Calculated properties

r2SCAN with HSE06 band edges gives a substitutional gold impurity at the calcium site in fluorite CaF₂ (remark: spin-orbit coupling matters here, and is left out; less sure for a partly filled d or f shell; a charge may not be stable; an unsure finite-size correction; the carriers may be the host's own; the host's gap may be too narrow; this method missed its lab check) a (3+/2+) CTL above the VBM of 0.15 eV and a (3+/2+) CTL below the CBM of 9.30 eV. DD-r2SCAN predicts that a substitutional iridium impurity at the zirconium site in monoclinic ZrO₂ (P2₁/c) (net spin 2 μB at charge +1 and 1 μB at charge 0) (remark: the spin is unsure) has a (+/0) CTL above the VBM of 2.08 eV and a (+/0) CTL below the CBM of 3.93 eV. DD-RSH-CAM predicts that a substitutional phosphorus impurity at the sulfur site in zinc-blende ZnS (F4̄3m) (remark: not converged with the cell's size; a charge may not be stable; this method missed its lab check) has a (2+/+) CTL above the VBM of 0.22 eV and a (2+/+) CTL below the CBM of 3.87 eV. HSE06 gives a substitutional platinum impurity at the yttrium site in YAl₃N₄ (Cm) (an ordered alloy) (remark: spin-orbit coupling matters here, and is left out; less sure for a partly filled d or f shell; the host's gap may be too narrow) a (2+/+) CTL above the VBM of 0.51 eV, a (2+/+) CTL below the CBM of 3.22 eV, a (+/0) CTL above the VBM of 1.42 eV, a (+/0) CTL below the CBM of 2.31 eV, a (0/-) CTL above the VBM of 2.03 eV and a (0/-) CTL below the CBM of 1.70 eV. HISS predicts that a substitutional indium impurity at the tin site in rutile SnO₂ (net spin 2 μB at charge +1 and 1 μB at charge 0) (remark: this method missed its lab check) has a (+/0) CTL above the VBM of 0.94 eV and a (+/0) CTL below the CBM of 3.11 eV. HSE06 predicts that a defect pair of a substitutional chlorine impurity at the carbon site and a substitutional arsenic impurity at the silicon site in 4H-SiC (on the hexagonal site of C and the hexagonal site of Si, net spin 1 μB at charge +1 and 0 μB at charge 0) (remark: depends on the cell's size) has a (+/0) CTL above the VBM of 2.54 eV and a (+/0) CTL below the CBM of 0.60 eV. G0W0@r2SCAN + r2SCAN+rVV10 relaxation energies gives interstitial Pt in stibnite Sb2S3 (Pnma) (remark: a lower state may be missing; spin-orbit coupling matters here, and is left out; less sure for a partly filled d or f shell; not converged with the cell's size; not checked against measurements) a (4+/0) CTL above the VBM of 0.65 eV. r2SCAN gives a defect pair of a missing nitrogen atom and a substitutional beryllium impurity at the aluminum site in wurtzite AlN (in its lowest form at each charge) (remark: not checked against measurements) a (2+/+) CTL above the VBM of 0.94 eV, a pressure dependence of the (+2/+1) level above EV, d(ET − EV)/dP of -28 meV/GPa and a pressure coefficient of the energy separation from the (+2/+1) level up to the CBM of 70 meV/GPa. HSE06 gives a substitutional technetium impurity at the silicon site in alpha-quartz SiO₂ (P3₂21) (net spin 3 μB at charge -2 and 4 μB at charge -3, in a metastable form at charge -2) (remark: an unsure charge correction) a (2-/3-) CTL above the VBM of 7.28 eV and a (2-/3-) CTL below the CBM of 0.54 eV. DD-RSH-CAM + a hydrogenic model with r2SCAN's band mass predicts that a substitutional fluorine impurity at the sulfur site in rock-salt PbS (remark: spin-orbit coupling matters here, and is left out; this method missed its lab check) has a (+/0) CTL above the VBM of 0.59 eV and a (+/0) CTL below the CBM of 0.00 eV. DD-PBE0 on r2SCAN geometries gives an extra Rh atom in amorphous sp²-bonded BN (mean over cells' lowest sites) (remark: not checked against measurements; the glass is a bond-switching model; the guest binds to a flaw of the glass in some cells) a (2+/+) CTL above the VBM of 0.67 eV, a (+/0) CTL above the VBM of 1.81 eV and a (0/-) CTL above the VBM of 2.78 eV. r2SCAN predicts that interstitial hydrogen in quartz-type GeO₂ (net spin 1 μB at charge 0 and 0 μB at charge -1) (remark: one charge is never the lowest (negative U); this method missed its lab check) has a (0/-) CTL above the VBM of 3.51 eV and a (0/-) CTL below the CBM of 0.71 eV.